## Q³ α-cristobalite SiO2(101) surface (4.9 SiOH nm⁻²), band of the antisymmetric N-H stretch of NH2 bonded to N and Ru (one mode per cell) at the reacting site after the step O-Ru(EtCp)* + N2H4 → O-Ru(NHNH2)* + EtCpH (earlier: Ru(EtCp)(dmpd) binds at O-H and loses dmpd as Hdmpd; dmpd = 2,4-dimethylpentadienyl), cell area 1.6 nm²
rev-vdW-DF2 results
remark: such values missed their lab check in r2SCAN+rVV10; the product may have lower forms
harmonic wavenumber: 3373 cm⁻¹

## monoclinic HfO2 (P2_1/c), In-Ti pair (In_Hf–Ti_Hf), charge 0, spin 1/2, about C1 symmetry, nucleus: In with 7 O at 2.10 to 2.40 Å, part of the defect, 2.34 Å from the atom with the most spin
PBEsol on HSE06 geometries results
remark: a lower, rearranged state exists
CQ(¹¹⁵In): 112 MHz
spin density integrated over the atom's Voronoi cell: -0.003 electrons